At the r²SCAN+rVV10 level, the etch step (*Si)GeHF2 + H2O(g) → *SiH + GeHF2(OH)(g) (H2O breaking the last Ge-Si back bond) on Si(111), with one H on each top Si atom (1.15 nm² cell) shows a germanium-oxygen distance in the transition-state geometry, for the bond that forms of 1.89 angstrom, a silicon-hydrogen distance in the transition-state geometry, for the bond that forms of 1.92 angstrom, an O-H separation at the saddle point (bond broken in the reaction) of 1.16 angstrom, a Ge-Si separation at the saddle point (bond broken in the reaction) of 3.01 angstrom and a lower bound for the TS imaginary mode (magnitude) of 991 cm⁻¹. According to r²SCAN+rVV10, the etch step (*Ge)3GeF + H2O(g) → (*Ge)2GeF(OH) + *GeH (H2O breaking the Ge-Ge back bond) on Ge(111) with a monolayer of H (one on each outermost Ge atom) (supercell cross-section 1.25 nm²) has a Ge-O distance at the transition state (a bond that the reaction forms) of 1.90 Å, a Ge-H distance at the transition state (a bond that the reaction forms) of 1.73 Å, a scissile O–H bond length in the transition structure of 1.28 angstrom, a scissile Ge–Ge bond length in the transition-state geometry of 3.21 angstrom and a lower-bound value of the transition structure's imaginary frequency of 910 cm⁻¹.